Simulation summary

Within GFN1-xTB (tight binding), Si3C (space group P-4m2) is found to have an average volume per atom of 16 Å³/atom.